Task: estimate the HSE06 result for a titanium interstitial defect (Ti_i) in diamond cubic Si in Fd-3m (charge state +2, S = 1, approximately C_3v symmetry).
Answer: total silicon spin population 0.70 electrons and total titanium spin population 1.30 electrons